Task: estimate the r2SCAN + SOC result for V5Fe4Zn [P4/mmm].
Answer: MAE density 0.16 MJ/m³ and magnetic anisotropy ΔE 0.015 meV per magnetic atom

Task: estimate the r2SCAN + SOC result for Ti$_4$Fe$_2$Ga$_5$ [P2/m].
Answer: MAE density 0.0028 MJ/m³ and magnetic anisotropy ΔE 0.0015 meV per magnetic atom

Q: What does r2SCAN + SOC give for ScHfCoSi$_2$ [C2/m]?
A: The MAE density is 0.046 MJ/m³ and the magnetic anisotropy ΔE is 0.022 meV per magnetic atom.

Task: estimate the r2SCAN + SOC result for Y$_4$Fe$_4$Co$_{12}$B$_3$C [P$\bar{6}$m2].
Answer: MAE density -0.18 MJ/m³ and magnetic anisotropy ΔE -0.021 meV per magnetic atom

Task: estimate the r2SCAN + SOC result for Ba$_2$YFe$_3$O$_8$ [P4/mmm].
Answer: MAE density -0.57 MJ/m³ and magnetic anisotropy ΔE -0.22 meV per magnetic atom

Q: What does r2SCAN + SOC give for La$_3$VN$_5$ [I4/mcm]?
A: The MAE density is 0.042 MJ/m³ and the magnetic anisotropy ΔE is 0.035 meV per magnetic atom.

Q: What does r2SCAN + SOC give for Ca$_3$Co$_4$Ga$_2$ [C2/m]?
A: The MAE density is 0.46 MJ/m³, the magnetic anisotropy ΔE is 0.12 meV per magnetic atom, the magnetic anisotropy field H$_K$ is 4.0 T, the magnetic hardness parameter is 2.63 and the theoretical maximum energy product is 17 kJ/m³.

Q: What does r2SCAN + SOC give for CsPbCrCl$_6$ [P312]?
A: The MAE density is 0.011 MJ/m³.

Q: What does r2SCAN + SOC give for Ni12Cu3Zn [P4/mmm]?
A: The MAE density is 0.011 MJ/m³ and the magnetic anisotropy ΔE is 0.0010 meV per magnetic atom.

Q: What does r2SCAN + SOC give for CoIr5 [Amm2]?
A: The MAE density is 3.08 MJ/m³ and the magnetic anisotropy ΔE is 1.6 meV per magnetic atom.

Task: estimate the r2SCAN + SOC result for NiRh4Ir [C2/c].
Answer: MAE density 0.84 MJ/m³, magnetic anisotropy ΔE 0.14 meV per magnetic atom, magnetic anisotropy field H$_K$ 5.8 T, magnetic hardness parameter 2.83 and theoretical maximum energy product 26 kJ/m³

Task: estimate the r2SCAN + SOC result for Ga$_2$AlVO$_6$ [C2/c].
Answer: MAE density 0.0051 MJ/m³ and magnetic anisotropy ΔE 0.0033 meV per magnetic atom

Task: estimate the r2SCAN + SOC result for MnPS [Pmn21].
Answer: MAE density 0.28 MJ/m³ and magnetic anisotropy ΔE 0.091 meV per magnetic atom

Task: estimate the r2SCAN + SOC result for RbGdS$_2$ [R$\bar{3}$m].
Answer: MAE density 0.038 MJ/m³ and magnetic anisotropy ΔE 0.026 meV per magnetic atom

Task: estimate the r2SCAN + SOC result for Co$_4$NiGa$_5$ [P4/mmm].
Answer: MAE density 0.066 MJ/m³ and magnetic anisotropy ΔE 0.012 meV per magnetic atom

Task: estimate the r2SCAN + SOC result for Mn$_2$RuN [R3m].
Answer: MAE density 1.13 MJ/m³ and magnetic anisotropy ΔE 0.16 meV per magnetic atom

Task: estimate the r2SCAN + SOC result for CrMnFeGa [I$\bar{4}$m2].
Answer: MAE density 1.52 MJ/m³, magnetic anisotropy ΔE 0.17 meV per magnetic atom, magnetic anisotropy field H$_K$ 7.9 T, magnetic hardness parameter 2.86 and theoretical maximum energy product 46 kJ/m³

Q: What does r2SCAN + SOC give for Sc5TiAl4 [P4/mmm]?
A: The MAE density is 0.014 MJ/m³ and the magnetic anisotropy ΔE is 0.017 meV per magnetic atom.

Task: estimate the r2SCAN + SOC result for MgCrIn5 [P4/mmm].
Answer: MAE density 0.090 MJ/m³ and magnetic anisotropy ΔE 0.094 meV per magnetic atom

Q: What does r2SCAN + SOC give for HfCr$_2$CP [Cmcm]?
A: The MAE density is 0.069 MJ/m³ and the magnetic anisotropy ΔE is 0.013 meV per magnetic atom.

Q: What does r2SCAN + SOC give for Ni$_2$VSn [C2/m]?
A: The MAE density is 0.010 MJ/m³ and the magnetic anisotropy ΔE is 0.0035 meV per magnetic atom.

Task: estimate the r2SCAN + SOC result for ScZrFeCo [F$\bar{4}$3m].
Answer: MAE density 0.025 MJ/m³ and magnetic anisotropy ΔE 0.0049 meV per magnetic atom

Task: estimate the r2SCAN + SOC result for Hf$_6$MnIn$_2$ [P$\bar{6}$2m].
Answer: MAE density 0.53 MJ/m³ and magnetic anisotropy ΔE 0.63 meV per magnetic atom

Q: What does r2SCAN + SOC give for Fe5CoIr6 [C2/m]?
A: The MAE density is 0.54 MJ/m³ and the magnetic anisotropy ΔE is 0.090 meV per magnetic atom.